First-principles data

Task: estimate the r²SCAN result for Sc4RhPt2Ag (R-3m).
Answer: bulk modulus B 133 GPa